crystal	case	theory	remark	surface energy (mean of both faces, relative to the crystal and free HF and H2O at 0 K) [J/m2]	energy relative to the bulk monoclinic (P21/c) phase and free HF and H2O at 0 K [meV per cation]	energy of the crystal that it was cut from relative to the bulk monoclinic (P21/c) phase [meV per cation]	energy change from the bare film (per O replaced by 2 F, taking up HF and giving off H2O, negative if favorable) [eV]	magnitude of the difference between its faces' vacuum levels [eV]
antipolar o-Hf0.5Zr0.5O2 (211) film (Pbca, freestanding, 5 cation layers thick)	Miller indices referred to a 10.0 × 5.2 × 5.1 Å cell, alternating Hf and Zr planes, 4 O each replaced by 2 F per surface per 90 Å² cell	r2SCAN on r2SCAN+rVV10 geometries	not checked against measurements	-0.24	-27.6	40.9	-2.182	0.07